| Compound | Symmetry | System | Theory | Remark | Result | measured |
|---|---|---|---|---|---|---|
| orthorhombic ZrTi2N3 | Immm | - | DFT-PBEsol | - | lattice constant a 3.063 Å; lattice constant b 4.352 Å; lattice constant c 9.198 Å; density 6.204 g/cm³; mean distance to the nearest neighbour 2.121 Å; shortest distance between two atoms 2.094 Å | - |
| Ba-122 (Ba-122) | - | (101) surface plane, 7.5 Å thin film | MACE-MPA-0 (machine-learned potential) | - | surface energy 0.9 J/m² | - |
| tetragonal YInN2(110) surface | P4/mmm | 4.8 Å thin film | DFT-PBE | - | mean distance to the nearest neighbour 2.291 Å; distance between the film's outermost nuclei 2.453 Å; shortest distance between two atoms 2.276 Å | - |
| monoclinic W3S5Te | Cm | - | PET-OMat-S+D3(BJ) (machine-learned potential) | - | volume 19 Å³ per atom | - |
| rhombohedral Zr3Si3N8 | R3 | Ge atom occupying a Si lattice site (Ge_Si), substituted fraction x = 1/6 | DFT-r2SCAN | doubtful: it includes the strain energy of another functional's geometry | substitution energy 1.9 eV | - |
| KAlF4 | - | (100) film, about 7 Å thick (on the ordered crystal's own axes), with H for the outermost F | PBE+D4 | - | electron affinity 1.6 eV | - |
| TiNbP2 | Imm2 | - | MACE-MPA-0 (machine-learned potential) | without LO-TO splitting | highest zone-center phonon frequency 302 cm⁻¹ | - |
| trigonal Hf2TiCN2 | P3m1 | Se atom occupying a C lattice site (Se_C), substituted fraction x = 1/4 | DFT-PBE | doubtful: it includes the strain energy of another functional's geometry | substitution energy 2.5 eV | - |
| monoclinic ordered NiGe0.5Si0.5(010) surface | P21/m | 5.1 Å thin film | DFT (LDA) | - | density of states within about 0.2 eV of the Fermi level 0.500 states/eV per atom | - |
| Al8As7Sb | C2 | - | DFT-PBEsol | - | bulk modulus 69 GPa | - |
| monoclinic Hf3SSe5 | Cm | two-dimensional (2D) nanosheet, 1 layer thick | PBE+D3(BJ) | - | mean distance to the nearest neighbour 2.627 Å; height between the outermost atoms 3.215 Å; lattice constant a 3.718 Å; lattice constant b 19.28 Å | - |
| AlAs (aluminum arsenide) | - | neutral As on the Al site (As_Al), supercell of 54 atoms | DFT-PBEsol | - | theoretical widest gap near the Fermi level 0.209 eV; theoretical gap between filled and empty levels 0.209 eV | undoped AlAs (F-43m): band gap 2.16 eV (298 K) |
| monoclinic Ge2Sb2Se2S3 | Cm | - | DFT (LDA) | - | mean distance from Se to its 4 nearest neighbours 2.749 Å; mean distance from S to its 4 nearest neighbours 2.680 Å | - |
| Sb2SSeTe | R3m | sheet, 3 layers | PBE+D3(BJ) | - | mean distance to the nearest neighbour 2.824 Å; height between the outermost atoms 25.92 Å; mean spacing of the layers 9.449 Å | - |
| orthorhombic ordered CdS0.5Te0.5 | Pmn21 | - | DFT (LDA) | - | bulk modulus 53 GPa | - |
| monoclinic ZrSnTe4 | P2/m | - | PET-OMat-S (machine-learned potential) | doubtful: it includes the strain energy of another functional's geometry | formation energy -0.5 eV per atom | - |